- boron nitride (BN) [P-6m2, hexagonal], 2D form, layer count 4: HSE06 hybrid DFT (remark: doubtful) valence band maximum below the vacuum level 6.60 eV
- YScInN3, (010) film, about 7 Å thick (on the ordered crystal's own axes): DFT-LDA valence band maximum below the vacuum level 4.25 eV
- WSSe [P3m1, trigonal], 2D form, layer count 4: MS2 (remark: doubtful) valence band maximum below the vacuum level 3.53 eV
- orthorhombic CsAgCl2(001) slab, 5.8 Å thick layer: PBE+D4 valence band maximum below the vacuum level 5.45 eV
- Cd2SSe [R3m], (11-20) surface, 8.4 Å film: DFT (PBEsol) valence band maximum below the vacuum level 5.84 eV
- Cd2ZnTe3(100) slab [Imm2, orthorhombic], 6.7 Å thick layer: r2SCAN meta-GGA valence band maximum below the vacuum level 5.48 eV
- antifluorite lithia(111) slab, 21.4 Å thick layer: PBE+D3 valence band maximum below the vacuum level 4.13 eV
- ordered LiTa0.5Nb0.5O3(11-20) slab [R-3, rhombohedral], 10.3 Å thick layer: HSE06@PBE valence band maximum below the vacuum level 8.18 eV
- tetragonal rutile stannic oxide(100) slab, 9.6 Å thick layer: HSE06@PBE valence band maximum below the vacuum level 9.33 eV; vs experiment: SnO2 (P42/mnm): ionisation energy = 7.9 eV
- RbGaF4(100) slab [I-4m2, tetragonal], 7.4 Å thick layer: HSE06@PBE valence band maximum below the vacuum level 10.50 eV
- PbCdSSe(11-20) slab [R3m, rhombohedral], 6.3 Å thick layer: r2SCAN+rVV10 valence band maximum below the vacuum level 5.57 eV
- beta-mercuric sulfide(110) slab, 10.4 Å thick layer: PW91 valence band maximum below the vacuum level 5.43 eV; vs experiment: HgS (phase not stated): ionisation energy = 5.9 eV (photoelectric threshold)
- Si2CGe(010) slab [Cm, monoclinic], 6.8 Å thick layer: DFT-LDA valence band maximum below the vacuum level 5.20 eV
- chalcopyrite AgInSe2 [I-42d], (110) surface, 6.6 Å film: DFT (PBEsol) valence band maximum below the vacuum level 5.64 eV
- InGa5Te6 [Cm, monoclinic], 2D form, layer count 2: DFT-LDA valence band maximum below the vacuum level 5.16 eV
- BiSbSeTe2 [C2/m, monoclinic], 2D form, 1 layer thick: HSE06@PBE valence band maximum below the vacuum level 5.31 eV